Computed values

| Compound | Symmetry | Case | Functional | Electron band mass [m_e] | lab value |
|---|---|---|---|---|---|
| MgZn3Se2Te2 | P3m1 | +2.4% biaxial strain in the (0001) plane | GGA-PBEsol | 0.14 | - |
| Ge2N2O | Cc | +1% uniaxial deformation along [010] | optB86b-vdW | 0.31 | - |
| chromium disilicide (CrSi2) | P6422 | +2.4% uniaxial deformation along [0001] | rSCAN | 0.89 | unstrained CrSi2 (C40, P6222): electron mass = 20.2 m_e (density-of-states) |
| Pb3ZrTi2O9 | Cmmm | - | GGA-PBEsol | 0.68 | - |